Crystal & System & Theory & Remark & X-ray absorption cross-section σ at O K-edge peak 1 of 2 [Mb] & σ_peak (O K-edge, 2nd of 2 peaks) [Mb] \\
\hline
amorphous InGaZnO₄ quenched at 3 K/ps & O atom (neighbours Ga at 1.90 Å (which has 4 O), Ga at 2.03 Å (5 O), In at 2.11 Å (4 O)), no defects, quench #1, broadening = 1 eV, energy calibrated to expt. ZnO peak & r2SCAN with a full core hole & not checked against measurements; a learned potential made the glass & 0.95 & 1.14 \\